First-principles data

r2SCAN meta-GGA run on indium replacing silicon at the interface between type-B NiSi₂(111) and Si(111), 1.95×10¹⁴ per cm² (remark: an idealized interface; this method failed its lab check) finished: segregation energy (from the interior of Si) = -0.81 eV, segregation energy (from the interior of NiSi2) = -0.10 eV, partition energy (inside NiSi2 less inside Si) = -0.70 eV, shift of the electron barrier (doped less clean) = 0.03 eV
HSE06 hybrid DFT run on Ge_Si substitutional impurity at the NiSi(010)∥Si(001) interface, 1.69×10¹⁴ per cm² (remark: an idealized interface; the same calculation in r2SCAN failed its lab check) finished: segregation energy (from the interior of Si) = -0.04 eV, segregation energy (from the interior of NiSi) = -0.41 eV, partition energy (inside NiSi less inside Si) = 0.37 eV, shift of the electron barrier (doped less clean) = -0.02 eV
HSE06 hybrid DFT run on W in place of Ni at the interface of NiSi(010) on Si(001), 1.69×10¹⁴ per cm² (remark: an idealized interface; the same calculation in r2SCAN failed its lab check) finished: segregation energy (from the interior of NiSi) = -0.66 eV, shift of the electron barrier (doped less clean) = 0.07 eV
HSE06 hybrid DFT run on silicon replacing gallium at the HfN(111)-on-GaN(0001) interface, 2.85×10¹⁴ per cm² (remark: the reference site may not be converged; a lone dopant may differ; an idealized interface; the same calculation in r2SCAN failed its lab check on Si and Ge) finished: segregation energy (from the interior of GaN) = -1.24 eV
r2SCAN meta-GGA run on V in place of Si at the interface of SiO2 on 4H-SiC(0001), 1.74×10¹⁴ per cm² (remark: an idealized interface; this method failed its lab check) finished: segregation energy (from the interior of 4H-SiC) = -0.78 eV, potential step from the dopant (rise of SiO2's bands against SiC's) = -0.17 eV
HSE06 hybrid DFT run on Se_Si substitutional impurity at the TiSi(101)∥Si(001) interface, 1.69×10¹⁴ per cm² (remark: a nearly equal site gives another shift; an idealized interface; the same calculation in r2SCAN failed its lab check) finished: segregation energy (from the interior of Si) = -1.59 eV, segregation energy (from the interior of TiSi) = -0.70 eV, partition energy (inside TiSi less inside Si) = -0.89 eV, shift of the electron barrier (doped less clean) = -0.01 eV
r2SCAN meta-GGA run on O_i at the CoSi₂(111)/Si(111) interface, type A, 0.65×10¹⁴ per cm² (remark: the contact is strongly strained; an idealized interface; this method failed its lab check) finished: segregation energy (from the interior of Si) = -0.60 eV, segregation energy (from the interior of CoSi2) = -1.87 eV
r2SCAN meta-GGA run on Sn in place of Si at the interface of Ti5Si3(0001) on Si(111), 0.65×10¹⁴ per cm² (remark: another sort of site lies lower; the contact is strongly strained; an idealized interface; this method failed its lab check) finished: segregation energy (from the interior of Si) = -0.58 eV, segregation energy (from the interior of Ti5Si3) = -0.96 eV
r2SCAN meta-GGA run on S in place of As or P at the interface of In0.5Ga0.5P on GaAs(001), 0.78×10¹⁴ per cm² finished: segregation energy (from the interior of GaAs) = -0.20 eV, segregation energy (from the interior of In0.5Ga0.5P) = 0.01 eV
r2SCAN meta-GGA run on N_Si substitutional impurity at the Ti₅Si₃(0001)∥Si(111) interface, 0.49×10¹⁴ per cm² (remark: another sort of site lies lower; the contact is strongly strained; the reference site may not be converged; an idealized interface; this method failed its lab check) finished: segregation energy (from the interior of Si) = -4.35 eV, segregation energy (from the interior of Ti5Si3) = -3.90 eV
r2SCAN meta-GGA run on interstitial Li atom at the Si₀.₅Ge₀.₅-on-Si(110) interface, 1.19×10¹⁴ per cm² (remark: the alloy is an ordered stand-in) finished: segregation energy (from the interior of Si) = -0.08 eV, segregation energy (from the interior of Si0.5Ge0.5) = 0.01 eV, partition energy (inside Si0.5Ge0.5 less inside Si) = -0.09 eV
r2SCAN meta-GGA run on H as an interstitial at the interface of NiGe(010) on Ge(001), 0.78×10¹⁴ per cm² (remark: another sort of site lies lower; an idealized interface; this method failed its lab check) finished: segregation energy (from the interior of Ge) = -1.24 eV, segregation energy (from the interior of NiGe) = -0.48 eV
r2SCAN meta-GGA run on Bi replacing Ge or Si at the interface between Ge and the Si(001) substrate, 1.69×10¹⁴ per cm² finished: segregation energy (from the interior of Si) = 0.02 eV, segregation energy (from the interior of Ge) = -0.09 eV, partition energy (inside Ge less inside Si) = 0.11 eV
HSE06 hybrid DFT run on Se incorporated on As or P sites at the In₀.₅Ga₀.₅As/InP(001) heterojunction interface, 1.43×10¹⁴ per cm² finished: segregation energy (from the interior of InP) = -0.06 eV, segregation energy (from the interior of In0.5Ga0.5As) = 0.00 eV, partition energy (inside In0.5Ga0.5As less inside InP) = -0.06 eV
r2SCAN meta-GGA run on phosphorus impurity on the Si site at the Si(001)/SiO₂ interface, structural model including a dimer, 0.84×10¹⁴ per cm² (remark: an idealized interface; this method failed its lab check) finished: segregation energy (from the interior of Si) = -0.31 eV
HSE06 hybrid DFT run on In_Si substitutional impurity at the WSi₂(110)∥Si(001) interface, 1.12×10¹⁴ per cm² (remark: an idealized interface; the same calculation in r2SCAN failed its lab check) finished: segregation energy (from the interior of Si) = -1.38 eV, segregation energy (from the interior of WSi2) = -2.31 eV, partition energy (inside WSi2 less inside Si) = 0.93 eV, shift of the electron barrier (doped less clean) = -0.10 eV
r2SCAN meta-GGA run on Y in place of Mo at the interface of MoSi2(110) on Si(001), 1.12×10¹⁴ per cm² (remark: another sort of site lies lower; an idealized interface; this method failed its lab check) finished: segregation energy (from the interior of MoSi2) = -2.50 eV, shift of the electron barrier (doped less clean) = -0.16 eV
r2SCAN meta-GGA run on In substituting for Ge at the NiGe(001)/Ge(001) interface, 1.03×10¹⁴ per cm² (remark: the contact is strongly strained; an idealized interface; this method failed its lab check) finished: segregation energy (from the interior of Ge) = -0.95 eV, segregation energy (from the interior of NiGe) = -0.54 eV, partition energy (inside NiGe less inside Ge) = -0.40 eV
r2SCAN meta-GGA run on Ga_Si substitutional impurity at the Y₃Si₅(0001)∥Si(111) interface, 0.65×10¹⁴ per cm² (remark: a nearly equal site gives another shift; the reference site may not be converged; an idealized interface; this method failed its lab check) finished: segregation energy (from the interior of Si) = -0.72 eV, segregation energy (from the interior of Y3Si5) = 0.03 eV
r2SCAN meta-GGA run on Cu_i at the In₀.₅Al₀.₅As/InP(001) heterointerface, 0.72×10¹⁴ per cm² finished: segregation energy (from the interior of InP) = 0.00 eV, segregation energy (from the interior of In0.5Al0.5As) = -0.01 eV
HSE06 hybrid DFT run on As_Si substitutional impurity at the NiSi(212)∥Si(001) interface, 1.69×10¹⁴ per cm² (remark: a nearly equal site gives another shift; the contact is strongly strained; the reference site may not be converged; an idealized interface; the same calculation in r2SCAN failed its lab check) finished: segregation energy (from the interior of Si) = -0.78 eV, segregation energy (from the interior of NiSi) = -0.83 eV, partition energy (inside NiSi less inside Si) = 0.05 eV
r2SCAN meta-GGA run on Sc substituting for Al, Ga or In at the In₀.₅Al₀.₅P/In₀.₅Ga₀.₅P(001) interface, 0.78×10¹⁴ per cm² finished: segregation energy (from the interior of In0.5Ga0.5P) = -0.02 eV, segregation energy (from the interior of In0.5Al0.5P) = -0.04 eV, shift of the band offsets (In0.5Al0.5P less In0.5Ga0.5P) = 0.01 eV
r2SCAN meta-GGA run on Bi in place of Si at the interface of C54-TiSi2(010) on Si(001), 1.35×10¹⁴ per cm² (remark: the contact is strongly strained; the reference site may not be converged; an idealized interface; this method failed its lab check) finished: segregation energy (from the interior of Si) = -1.14 eV, segregation energy (from the interior of C54-TiSi2) = -1.17 eV, partition energy (inside C54-TiSi2 less inside Si) = 0.03 eV
r2SCAN meta-GGA run on F as an interstitial at the interface of NiSi(212) on Si(001), 1.69×10¹⁴ per cm² (remark: another sort of site lies lower; the contact is strongly strained; a lone dopant may differ; an idealized interface; this method failed its lab check) finished: segregation energy (from the interior of Si) = -1.56 eV, segregation energy (from the interior of NiSi) = -3.09 eV, partition energy (inside NiSi less inside Si) = 1.53 eV